Simulation summary

trigonal Zr3Mn8Ga [P3m1], neutral vacancy on the zirconium sublattice (next to 1 Ga, 12 Mn and 3 Zr), 36-atom supercell
functional: HISS
remark: doubtful
net spin magnetisation per cell: 73.22 Bohr magnetons

(110)-oriented tetragonal Zr2Ti2CrN5 surface [I4/mmm], thickness t = 8.7 Å
functional: rMS-RPBEl
remark: doubtful: it includes the strain energy of another functional's geometry
γ_surf: 1.06 J/m²

tetragonal Hf5BN4 [I4/m], selenium at the nitrogen position, 1 in every 12 substituted
functional: DFT-HSE06
DOS within ~0.4 eV of EF: 0.218 states/eV per atom

BaMg2 [P63/mmc], Ca substituting for Ba, 1 in 12
functional: optB88-vdW
remark: doubtful: it includes the strain energy of another functional's geometry
energy of substitution: 0.19 eV